Formula, Case, Functional, Drude plasma energy (mean over directions) [eV], Drude plasma energy (in the basal plane) [eV], Drude plasma energy (along c) [eV], "Resistivity times mean free path, ρλ (mean over directions) [10⁻¹⁶ Ω m²]", "Resistivity times mean free path, ρλ (in the basal plane) [10⁻¹⁶ Ω m²]", "Resistivity times mean free path, ρλ (along c) [10⁻¹⁶ Ω m²]"
gray antimony (Sb), pressure: 2 GPa, r²SCAN, 2.836, 3.219, 1.847, 65.75, 52.68, 130.4